Sn-alloyed BaTiO3 perovskite with 1 Sn on the Ti sublattice per 8 formula units (R3m, relaxed at zero stress, pseudocubic axes a ≤ b ≤ c, monodomain, mechanically clamped response at 0 K) was studied in PBEsol (remark: the same calculation in r2SCAN+rVV10 missed its lab check; the cell is polar, so this may be a frozen ferroelectric's response), where its permittivity between fields of ±1 MV/cm (along c) equals 46.9, its polarization induced by 1 MV/cm (along c, in the stiffer sense) equals 3.43 μC/cm², its energy density stored at 1 MV/cm (along c, in the stiffer sense) equals 1.66 J/cm³, its polarization induced by 1 MV/cm (along c, in the softer sense) equals 4.70 μC/cm² and its energy density stored at 1 MV/cm (along c, in the softer sense) equals 2.54 J/cm³.
Within transition-state theory on r2SCAN-D4//PBE0-D3(BJ), the gas-phase reaction PH2I → PH + HI (remark: not checked against measurements; the products need a change of spin) is found to have a log10 of the high-pressure rate constant in s⁻¹ (200 °C) of -13.3, a log10 of the high-pressure rate constant in s⁻¹ (300 °C) of -8.3 and a log10 of the high-pressure rate constant in s⁻¹ (400 °C) of -4.7.